{"compound": "hexagonal lanthanum oxide", "system": "H–Hf complex (H_{i}–Hf_{La}), charge -1, spin 1/2, about Cs symmetry, nucleus: La with 7 O at 2.36 to 2.84 Å, 3.86 Å from the atom with the most spin", "method": "DD-PBE0 on HSE06 geometries", "remark": "hardly checked against measurements for such a metal; a lower, rearranged state exists; the cell is far too small for this state; the orbital term is left out, and may be large; the isotropic part lacks core polarization", "A_iso(¹³⁹La) [MHz]": -8.47, "lanthanum-139 axial hyperfine parameter b (with A∥ = a + 2b) [MHz]": 4.71}